DFT results

| Crystal | Space group | Functional | Electron effective mass [m_0] |
|---|---|---|---|
| NiAu2(CN)8·8H2O | No. 2 | r2SCAN+rVV10 | 2.10 |
| CsPF6 | R-3 | r²SCAN | 0.55 |
| Chevrel-phase BaMo6S8 | - | HSE | 0.88 |
| TlCaMoCl6 | P-31c | r2SCAN+U+rVV10 | 4.50 |